Relaxed structures from a DFT study of a Ga vacancy near the interface of Al2SiO5 on GaN(0001)

They can include metastable forms and reference structures, such as a clean host or a free molecule. Learned potentials proposed many of the starting structures, and made any amorphous part.

A periodic cell (Al60Ga149H8N150O152Si30, charge -1, net moment 2 μB), relaxed in HSE06:
549
Lattice="11.037 11.47 0 -11.92 11.47 0 0.5053 -0.5656 23.5528" pbc="T T T"
N 0.466 1.663 0.049
N -10.488 10.135 0.034
N -8.334 12.395 0.023
N 3.144 12.395 0.041
N 2.693 3.965 0.089
N -3.407 5.551 0.083
N -1.197 7.846 0.073
N -4.244 8.602 0.055
N 7.235 8.603 0.056
N 0.993 10.137 0.053
N -2.1 10.87 0.085
N 9.376 10.871 0.074
N 0.026 13.134 0.069
N 2.253 15.433 0.099
N -3.846 17.023 0.084
N -1.639 19.318 0.071
Ga 3.634 7.535 0.544
Ga -3.462 12.196 0.499
Ga 8.02 12.197 0.505
Ga -6.534 12.967 0.482
Ga 4.944 12.963 0.503
Ga -4.348 15.203 0.55
Ga 3.194 19.005 0.542
Ga -0.794 3.002 0.647
Ga 1.411 5.301 0.622
Ga -1.608 6.003 0.621
Ga -4.786 6.821 0.634
Ga -5.633 9.832 0.567
Ga 5.848 9.834 0.571
Ga -8.666 10.552 0.581
Ga 2.816 10.557 0.604
Ga 7.133 15.199 0.554
Ga -7.41 15.987 0.572
Ga 4.068 15.983 0.589
Ga 0.978 16.77 0.64
Ga -2.048 17.48 0.623
Ga -5.227 18.295 0.633
Ga 0.584 8.331 0.665
Ga -2.545 9.079 0.731
Ga -11.814 11.381 0.716
Ga -0.335 11.38 0.726
Ga -9.686 13.659 0.683
Ga 1.801 13.662 0.7
Ga -1.235 14.474 0.654
Ga 0.143 19.805 0.663
Ga -2.984 20.557 0.731
N -3.881 3.739 2.517
N -7.864 7.561 2.536
N 3.614 7.559 2.538
N -5.635 9.882 2.531
N 5.846 9.881 2.534
N -8.726 10.608 2.534
N -3.449 12.159 2.481
N 8.032 12.16 2.482
N -6.515 12.919 2.457
N 4.956 12.914 2.482
N -4.321 15.209 2.517
N -7.403 15.968 2.536
N -0.79 2.986 2.575
N 1.418 5.3 2.564
N -1.657 6.041 2.574
N -4.759 6.81 2.587
N 0.56 8.333 2.595
N -2.535 9.1 2.644
N 2.757 10.617 2.562
N -11.821 11.371 2.618
N -0.346 11.378 2.641
N -9.629 13.659 2.606
N 1.851 13.661 2.622
N -1.231 14.449 2.598
N 4.068 15.967 2.557
N 0.985 16.765 2.588
N -2.096 17.509 2.576
N -5.199 18.279 2.587
N 0.12 19.8 2.592
N -2.974 20.571 2.642
Ga 2.743 3.988 3.139
Ga -8.282 12.395 3.139
Ga -2.556 2.47 3.188
Ga -0.339 4.758 3.216
Ga -3.435 5.522 3.186
Ga -6.535 6.288 3.176
Ga 4.944 6.284 3.176
Ga 1.88 7.056 3.238
Ga -1.207 7.813 3.238
Ga -4.327 8.594 3.21
Ga 7.158 8.595 3.211
Ga -7.406 9.342 3.18
Ga 4.081 9.337 3.183
Ga -10.481 10.121 3.237
Ga 1.004 10.113 3.242
Ga -2.13 10.897 3.229
Ga 9.363 10.903 3.239
Ga -5.208 11.66 3.169
Ga 6.281 11.658 3.175
Ga 3.207 12.394 3.202
Ga -3.011 13.937 3.177
Ga -6.089 14.697 3.157
Ga 5.395 14.698 3.168
Ga 2.31 15.467 3.2
Ga -0.778 16.238 3.219
Ga -3.876 16.996 3.186
Ga 1.441 18.535 3.239
Ga -1.647 19.29 3.237
Ga 0.524 1.698 3.303
Ga 0.087 13.17 3.255
N -2.576 2.476 5.135
N 2.806 4.238 5.053
N -3.439 5.529 5.142
N -6.534 6.289 5.134
N 4.954 6.294 5.134
N -7.408 9.343 5.144
N 4.072 9.348 5.146
N -5.187 11.653 5.131
N 6.279 11.652 5.134
N -8.094 12.216 5.053
N -2.993 13.933 5.133
N -6.077 14.702 5.12
N 5.384 14.702 5.125
N -3.871 16.994 5.143
N 0.443 1.67 5.156
N -0.348 4.763 5.157
N 1.862 7.071 5.182
N -1.215 7.83 5.182
N -4.325 8.597 5.16
N 7.154 8.59 5.16
N -10.498 10.114 5.181
N 0.989 10.124 5.187
N -2.11 10.89 5.173
N 9.354 10.871 5.176
N 3.191 12.4 5.159
N 0.098 13.166 5.199
N 2.299 15.459 5.157
N -0.777 16.228 5.163
N 1.424 18.531 5.182
N -1.655 19.294 5.181
Ga 0.112 -0.039 5.824
Ga -0.754 2.947 5.783
Ga -3.883 3.736 5.768
Ga 4.551 4.51 5.805
Ga 1.386 5.282 5.82
Ga -1.667 6.03 5.779
Ga -4.773 6.801 5.769
Ga 6.713 6.804 5.772
Ga -7.838 7.562 5.799
Ga 3.641 7.564 5.799
Ga 0.55 8.346 5.83
Ga -2.556 9.098 5.797
Ga 8.925 9.103 5.799
Ga -5.655 9.869 5.79
Ga 5.832 9.868 5.789
Ga -8.757 10.588 5.848
Ga 2.759 10.617 5.82
Ga -0.344 11.381 5.832
Ga -3.429 12.159 5.798
Ga 8.056 12.165 5.787
Ga -6.492 12.947 5.811
Ga 4.956 12.924 5.778
Ga 1.872 13.678 5.812
Ga -1.23 14.448 5.79
Ga -4.313 15.209 5.771
Ga 4.067 15.978 5.772
Ga 0.99 16.743 5.796
Ga -2.102 17.508 5.78
Ga 0.107 19.816 5.83
N -0.788 2.98 7.741
N -3.883 3.735 7.722
N 4.513 4.516 7.735
N 1.433 5.28 7.749
N -1.649 6.039 7.722
N -4.775 6.799 7.719
N 6.705 6.799 7.722
N -7.833 7.562 7.743
N 3.644 7.564 7.744
N -2.549 9.096 7.749
N -5.653 9.87 7.744
N 5.825 9.87 7.744
N -3.42 12.158 7.745
N 8.054 12.158 7.742
N -6.526 12.932 7.736
N 4.94 12.932 7.727
N -1.224 14.447 7.739
N -4.319 15.203 7.723
N 4.06 15.981 7.725
N 0.993 16.745 7.743
N -2.09 17.508 7.722
N 0.086 -0.1 7.798
N 0.566 8.361 7.782
N 8.928 9.092 7.753
N -8.729 10.608 7.793
N 2.748 10.616 7.784
N -0.352 11.376 7.795
N 1.864 13.674 7.78
N 0.126 19.828 7.782
N 2.323 2.206 8.008
Ga -3.427 5.532 8.305
Ga 6.28 11.668 8.342
Ga -3.87 17.005 8.309
Ga 0.561 1.708 8.358
Ga -2.534 2.475 8.367
Ga 2.746 3.975 8.384
Ga -0.326 4.747 8.359
Ga -6.534 6.28 8.397
Ga 4.943 6.282 8.406
Ga 1.888 7.054 8.391
Ga -1.206 7.821 8.36
Ga -4.326 8.581 8.359
Ga 7.156 8.583 8.361
Ga -7.411 9.33 8.43
Ga 4.071 9.327 8.425
Ga -2.128 10.868 8.423
Ga 9.359 10.874 8.418
Ga -5.203 11.665 8.351
Ga -8.298 12.41 8.408
Ga 3.202 12.393 8.407
Ga 0.082 13.168 8.391
Ga -2.985 13.945 8.375
Ga -6.102 14.716 8.376
Ga 5.382 14.718 8.36
Ga 2.311 15.476 8.389
Ga -0.769 16.231 8.356
Ga 1.446 18.532 8.387
Ga -1.646 19.298 8.363
Ga -10.494 10.15 8.475
Ga 0.991 10.137 8.469
N -3.405 5.547 10.232
N -3.846 17.017 10.236
N -2.536 2.495 10.333
N -0.311 4.758 10.313
N 1.892 7.062 10.323
N -1.174 7.813 10.298
N -4.334 8.568 10.3
N 7.141 8.569 10.3
N -5.199 11.695 10.272
N 6.269 11.697 10.269
N -2.969 13.963 10.335
N -6.103 14.735 10.319
N 5.371 14.735 10.308
N -0.753 16.225 10.307
N 1.455 18.522 10.321
N -1.61 19.281 10.302
N 0.478 1.685 10.374
N 2.749 4.037 10.386
N -6.537 6.254 10.356
N 4.943 6.265 10.363
N -7.402 9.289 10.382
N 4.069 9.301 10.38
N -2.166 10.861 10.402
N 9.305 10.855 10.405
N -8.253 12.357 10.412
N 3.198 12.388 10.377
N 0.063 13.165 10.356
N 2.297 15.474 10.358
N -10.498 10.167 10.494
N 0.978 10.175 10.482
Ga 2.289 2.201 10.806
Ga -3.88 3.793 10.848
Ga -1.646 6.037 10.847
Ga -2.089 17.511 10.848
Ga -4.759 6.776 10.881
Ga 6.719 6.78 10.888
Ga 0.579 8.326 10.938
Ga -5.633 9.885 10.897
Ga 5.845 9.885 10.894
Ga -6.513 12.931 10.946
Ga 4.964 12.938 10.934
Ga 1.848 13.675 10.882
Ga -4.323 15.264 10.855
Ga 0.144 19.796 10.942
Ga -0.776 3.001 10.971
Ga 4.493 4.511 11.045
Ga 1.436 5.302 10.962
Ga -2.567 9.019 10.995
Ga 8.91 9.021 10.996
Ga -0.432 11.409 11.042
Ga 11.043 11.414 11.043
Ga -3.477 12.187 10.96
Ga 8.001 12.189 10.954
Ga -1.219 14.478 10.973
Ga 4.057 15.975 11.037
Ga 0.99 16.771 10.953
Ga -7.838 7.518 11.106
Ga 3.634 7.522 11.107
Ga -8.656 10.59 11.122
Ga 2.814 10.594 11.106
H -2.447 8.672 12.484
H -2.912 20.108 12.48
O -5.465 10.348 12.609
O 5.998 10.332 12.611
O 2.238 2.099 12.712
O -3.911 3.834 12.7
O -1.689 5.678 12.697
O -4.63 6.411 12.67
O 0.946 8.203 12.748
O 1.793 13.561 12.745
O -4.339 15.301 12.704
O -2.125 17.142 12.695
O -5.073 17.875 12.676
O -3.57 12.562 12.831
O 7.899 12.56 12.828
O -6.456 13.297 12.806
O 5.012 13.293 12.797
O 0.523 19.642 12.758
O -0.395 0.376 12.908
O -0.38 3.167 12.888
O 4.173 4.166 12.924
O 1.176 5.471 12.867
O 3.558 7.089 12.89
O -8.18 10.388 12.894
O 3.286 10.472 12.88
O -0.834 11.85 12.898
O -0.814 14.629 12.881
O 3.714 15.63 12.911
O 0.739 16.921 12.856
O 3.123 18.526 12.881
Al -4.807 13.738 13.416
Al 6.669 13.737 13.411
Al 0.629 1.787 13.486
Al -0.343 4.838 13.482
Al -3.285 5.432 13.496
Al 0.175 13.25 13.51
Al -0.782 16.303 13.483
Al -3.723 16.902 13.498
Al -8.067 13.713 13.578
Al 3.424 13.717 13.598
Al 2.159 6.649 13.794
Al 1.703 18.129 13.775
Al -2.416 11.661 13.88
Al 9.067 11.669 13.877
O -3.334 10.098 14.006
O 8.145 10.103 14.001
Si -5.02 10.08 14.093
Si 6.46 10.079 14.092
Si 0.554 8.822 14.182
Si 0.112 20.285 14.183
Al -5.12 7.046 14.269
Al 6.362 7.041 14.278
Si -8.608 10.788 14.373
Si 2.866 10.811 14.378
Si 3.832 16.242 14.437
Si 4.285 4.758 14.451
O -0.979 8.88 14.492
O -10.145 10.195 14.455
O 1.337 10.204 14.453
O -1.424 20.343 14.468
O -3.349 7.042 14.609
O -5.527 8.65 14.615
O 5.964 8.648 14.626
O -8.461 12.357 14.618
O -3.785 18.507 14.611
O 3.011 12.379 14.654
O 5.561 5.604 14.845
Al -2.643 8.637 14.843
Al 8.834 8.639 14.834
O 5.113 17.079 14.829
O -2.725 4.492 14.877
O -3.159 15.958 14.875
O 2.959 5.509 15.103
O 1.164 7.541 15.072
O -4.79 13.868 15.091
O 6.67 13.876 15.084
O -7.831 14.714 15.132
O 3.653 14.73 15.13
O 2.507 16.983 15.095
O 0.715 19.004 15.077
O 0.791 1.721 15.165
O -5.433 11.179 15.168
O 6.042 11.183 15.161
O 0.34 13.189 15.183
O -0.288 5.26 15.263
O -0.724 16.72 15.261
O -2.195 12.224 15.461
O 9.277 12.231 15.461
O -7.921 10.287 15.839
O 3.558 10.292 15.834
Si -1.713 4.768 16.025
Si -2.15 16.232 16.025
Al 0.107 6.763 16.426
O -2.867 9.238 16.412
O 8.621 9.243 16.404
Al -0.336 18.228 16.429
Al 1.078 0.84 16.555
Al -6.308 11.095 16.644
Al 5.177 11.097 16.644
Al 0.638 12.307 16.572
Si -5.237 13.904 16.581
Si 6.237 13.909 16.578
Al -8.274 13.873 16.737
Al 3.201 13.87 16.732
O -1.374 3.38 16.848
O -6.602 12.987 16.837
O 4.873 12.989 16.835
O -1.813 14.842 16.846
O -10.698 10.596 16.886
O 0.782 10.593 16.885
O 1.766 3.518 16.963
Al 2.777 5.042 16.962
O -1.78 6.12 16.957
Al -2.425 12.829 17.006
Al 9.05 12.832 17.006
O 1.325 14.984 16.954
Al 2.336 16.512 16.956
O -2.214 17.583 16.956
O -5.32 15.353 17.228
O 6.155 15.356 17.23
O -9.218 12.461 17.288
O 2.26 12.46 17.303
O 1.471 6.19 17.414
O -0.303 8.162 17.392
Al -8.818 10.645 17.383
Al 2.666 10.646 17.385
O 1.027 17.654 17.417
O -0.747 19.631 17.387
O -4.134 13.083 17.538
O 7.338 13.084 17.533
Al 0.229 3.247 17.687
O 4.005 3.883 17.745
O 3.896 6.608 17.698
Al -0.209 14.716 17.685
O 3.559 15.351 17.742
O 3.451 18.077 17.697
O -4.767 6.773 17.754
O 6.717 6.769 17.751
Si -3.329 9.699 17.829
Si 8.153 9.702 17.821
O -4.939 10.133 17.773
O 6.543 10.135 17.764
O -0.169 1.395 17.865
O -0.611 12.863 17.873
Si 0.407 9.431 17.969
Si -0.039 20.901 17.965
Al -3.044 6.732 18.228
O -9.447 9.056 18.188
O 2.036 9.059 18.188
O -7.263 10.803 18.208
O 4.222 10.803 18.205
O -2.544 11.186 18.229
O 8.932 11.191 18.224
Al -3.48 18.202 18.227
Al 2.419 7.327 18.448
Si -6.161 6.889 18.532
Si 5.323 6.893 18.529
Al 1.974 18.793 18.45
Al -6.365 15.549 18.599
Al 5.107 15.544 18.6
O -3.024 8.441 18.812
O 8.457 8.443 18.803
O -0.162 4.099 19.147
O -0.599 15.57 19.142
Al -6.038 10.052 19.214
Al 5.449 10.057 19.214
O -0.223 10.203 19.203
Al -1.163 11.624 19.247
Al 10.315 11.626 19.24
O -0.672 21.67 19.198
O -2.641 5.309 19.27
O -6.514 8.297 19.277
O 4.975 8.303 19.269
O -3.075 16.78 19.271
Al -4.375 13.202 19.399
Al 7.095 13.2 19.395
O -2.316 2.543 19.45
O -2.748 14.014 19.453
O 5.372 5.581 19.555
O -5.72 14.288 19.645
O 5.748 14.281 19.646
O 4.926 17.046 19.556
Si -1.711 4.086 19.654
Si -2.144 15.557 19.656
O 6.654 11.548 19.978
O -4.817 11.554 19.983
O 2.069 6.964 20.051
O 1.628 18.424 20.053
O -0.789 0.906 20.891
O -1.229 12.373 20.9
O -6.126 10.015 21.073
O 5.347 10.018 21.077
O 1.422 2.57 21.309
O -1.347 3.813 21.281
O 2.321 4.731 21.317
O -2.087 7.302 21.315
O -3.444 9.835 21.348
O 8.03 9.84 21.349
O -10.179 11.093 21.299
O 1.3 11.095 21.318
O -4.248 13.464 21.342
O 7.222 13.453 21.342
O 0.978 14.038 21.327
O -1.779 15.284 21.284
O 1.881 16.195 21.325
O -2.531 18.773 21.313
O -5.128 7.486 21.354
O 6.348 7.495 21.357
O -8.554 9.039 21.366
O 2.923 9.039 21.379
O -7.309 14.107 21.415
O 4.165 14.091 21.424
Al -2.04 2.144 21.533
Al -5.819 5.87 21.52
Al 5.66 5.877 21.516
O 0.294 6.033 21.479
Si 2.409 6.361 21.5
O 4.045 6.682 21.507
Al -6.874 8.431 21.535
Al 4.604 8.437 21.547
O 0.231 8.65 21.468
Si -4.722 10.788 21.478
Si 6.751 10.792 21.483
Al -2.477 13.617 21.534
Si -5.676 14.415 21.513
Si 5.797 14.404 21.521
O 6.246 15.947 21.505
O -5.225 15.958 21.502
O -0.148 17.499 21.485
Si 1.968 17.825 21.504
O 3.604 18.147 21.51
O -0.21 20.114 21.454
Al 0.462 4.235 21.585
Al 0.026 15.704 21.601
Al -3.552 8.124 21.712
Al 7.926 8.129 21.714
Al 0.834 0.992 21.752
Al 3.048 3.213 21.799
Si -9.962 9.589 21.818
Si 1.518 9.591 21.834
Al 0.39 12.461 21.767
Al 2.608 14.678 21.809
Si -0.604 7.317 21.873
Si -1.046 18.786 21.87
H -2.941 4.998 22.617
H -1.589 10.223 22.621
H 9.879 10.227 22.611
H -7.883 11.831 22.558
H 3.597 11.83 22.576
H -3.382 16.472 22.619
N -4.74 11.125 23.247
N 6.735 11.126 23.254
N -2.013 1.931 23.425
N 2.312 6.528 23.372
N -2.451 13.403 23.431
N -5.602 14.163 23.41
N 5.873 14.159 23.421
N 1.871 17.994 23.377
N 0.208 4.172 23.511
N -6.007 5.714 23.538
N 5.472 5.72 23.533
N -6.848 8.737 23.494
N 4.628 8.74 23.506
N -0.23 15.642 23.53
